Compound; Symmetry; Functional; a-axis length [Å]; Cell length c [Å]; Theoretical density [g/cc]; Mean nearest-neighbour (NN) spacing [Å]; Smallest interatomic separation [Å]
ZrTiN2; R-3m; DFT-LDA; 3.085; 15.06; 6.705; 2.154; 2.129